Calculated properties

Crystal; Case; Theory; net atomic charge from Bader analysis for one Hf atom 4.0 Å from the center of the defect [e]; net atomic charge from Bader analysis for one O atom 4.1 Å from the center of the defect [e]
m-hafnium(IV) oxide; Cuᵢ-Ca_Hf, in the q = -3 charge state; r2SCAN; 2.56; -1.36